{"compound": "TiH2Br3", "space_group": "P63/mmc", "method": "r2SCAN+U+rVV10", "cell volume per atom [A^3/atom]": 24.3}
{"compound": "Co2V2O7 (cobalt pyrovanadate)", "space_group": "P2_1/c", "method": "r2SCAN+U", "number of 3d electrons per cobalt atom in filled states": 7.1, "band center ε_3d − E_VBM of occupied Co states [eV]": -2.55, "number of 3d electrons per vanadium atom in filled states": 2.9, "band center ε_3d − E_VBM of occupied V states [eV]": -3.92, "number of 2p electrons per oxygen atom in filled states": 4.9, "band center ε_2p − E_VBM of occupied O states [eV]": -3.27}
{"compound": "CsLi2OsCl8", "space_group": "P-1", "method": "r2SCAN+rVV10", "electron effective mass [m₀]": 37.00}
{"compound": "Sr2Ga2F10·H2O", "space_group": "Cmce", "method": "r2SCAN meta-GGA", "E(VB) − E(VB−1) [eV]": 0.00}
{"compound": "Rb2SiOS2", "space_group": "C2/m", "method": "r2SCAN+rVV10 shifted to the HSE06 gap", "long-wavelength index of refraction": 1.77, "high-frequency relative permittivity": 3.15, "refractive index at a wavelength of 589 nm": 1.81, "birefringence Δn at long wavelengths": 0.158, "double refraction for 589 nm light": 0.180, "reciprocal dispersive power": 29}
{"compound": "CoPt3", "space_group": "R-3m", "method": "r2SCAN meta-GGA", "volume scaling exponent of the magnetic moment": 0.43, "bulk modulus of elasticity [GPa]": 245}
{"compound": "Ba2YTe3", "space_group": "C2/m", "method": "r2SCAN+rVV10", "cell volume per atom [A^3/atom]": 37.2}
{"compound": "Ba3Pd2Ag4", "space_group": "C2/m", "method": "r2SCAN meta-GGA", "reflectivity at 450 nm [%]": 42, "reflectivity at 550 nm [%]": 46, "reflectivity at 633 nm [%]": 49, "reflectivity at 650 nm [%]": 49}